{"formula": "monoclinic NiAl5 (001)", "sg": "P2/m", "case": "6.5 Å thick layer", "xc": "r2SCAN meta-GGA", "surface energy [J/m²]": 1.0}
{"formula": "cubic CdH2 (111)", "sg": "Fm-3m", "case": "14.6 Å thick layer", "xc": "r²SCAN+D3(BJ)-ATM", "remark": "doubtful: the cells may differ in a second way, such as a distortion that only some of them made, so their differences needn't come from the stated change", "surface energy [J/m²]": 0.1}
{"formula": "rhombohedral CdHgSTe (11-20)", "sg": "R3m", "case": "6.7 Å thick layer", "xc": "PET-OMAD-S (machine-learned potential)", "surface energy [J/m²]": 0.2}
{"formula": "Heusler Co2MnGa", "sg": "Fm-3m", "case": "(110) surface, 8.0 Å film", "xc": "DFT (PBEsol)", "surface energy [J/m²]": 2.5}
{"formula": "monoclinic MgZn3O4 (010)", "sg": "Cm", "case": "8.1 Å thick layer", "xc": "r2SCAN meta-GGA", "remark": "doubtful: it includes the strain energy of another functional's geometry", "surface energy [J/m²]": 1.3}
{"formula": "CdPbO2", "sg": "P21/m", "case": "(010) surface, 6.0 Å film", "xc": "DFT (PBE)", "remark": "doubtful: it includes the strain energy of another functional's geometry", "surface energy [J/m²]": 0.4}
{"formula": "HfZr3N4", "sg": "Imm2", "case": "(100) surface, 6.3 Å film", "xc": "DFT (PBEsol)", "surface energy [J/m²]": 2.8}
{"formula": "AgCd", "sg": "Pm-3m", "case": "(110) surface, 11.7 Å film", "xc": "DFT (PBEsol)", "surface energy [J/m²]": 0.9}
{"formula": "anatase (titanium dioxide)", "case": "(110) facet, 4.0 Å thick layer", "observed": "TiO2 (anatase, I41/amd): mean surface energy 0.74 J/m² (anhydrous surface)", "xc": "DFT (PBEsol)", "surface energy [J/m²]": 1.6}
{"formula": "monoclinic Ru3Co (001)", "sg": "C2/m", "case": "4.6 Å thick layer", "xc": "DFT (PBEsol)", "surface energy [J/m²]": 3.1}
{"formula": "tetragonal Cd5S3Te2 (100)", "sg": "I-4m2", "case": "8.8 Å thick layer", "xc": "Stillinger-Weber (force field)", "surface energy [J/m²]": 0.7}
{"formula": "Li3PS4", "sg": "I-42m", "case": "(100) surface, 13.9 Å film", "xc": "DFT (PBEsol)", "surface energy [J/m²]": 0.5}
{"formula": "hexagonal AgMg3 (0001)", "sg": "P6_3/mmc", "case": "12.2 Å thick layer", "xc": "DFT (PBEsol)", "surface energy [J/m²]": 0.8}
{"formula": "hexagonal manganese bismuth (10-10)", "sg": "P6_3/mmc", "case": "11.2 Å thick layer", "xc": "MACE-MPA-0 (machine-learned potential)", "surface energy [J/m²]": 0.7}
{"formula": "orthorhombic GeSiO4 (110)", "sg": "C222_1", "case": "15.0 Å thick layer", "xc": "WC", "remark": "doubtful: it includes the strain energy of another functional's geometry", "surface energy [J/m²]": 1.0}
{"formula": "GaAlBi2", "sg": "P3m1", "case": "(11-20) surface, 4.5 Å film", "xc": "DFT (PBEsol)", "surface energy [J/m²]": 0.4}